First-principles data

HSE gives the (110) surface of Zr2Ti3Ni2 (space group C2/m) (14.3 Å film) a theoretical band gap of 0.00 eV.
HSE gives CuNiZrSi2 (100) (space group #119) (5.6-Å-thick slab) (remark: doubtful: it includes the strain energy of another functional's geometry) a surface energy of 2.34 J/m2.
HSE gives In2TeMoO8 (010) (space group #65) (6.9-Å-thick slab) an ionization energy of 6.18 eV.
EAM (force field) predicts that AgPtZrMg (space group #216) has a longitudinal speed of sound in a polycrystal of 4.539 km/s, a transverse speed of sound in a polycrystal of 1.931 km/s and an elastic Debye temperature of 245.1 K.